Si dangling bond (backed by two N and one O) with added H near the interface of SiO2 on Si3N4, within non-crystalline Si3N4, 0.7 Å from interface no. 2 by DFT-r2SCAN (remark: one site in one model; shallow levels aren't counted; a lower structure may be missing) → stable charge across the gap of amorphous Si3N4 0.00 e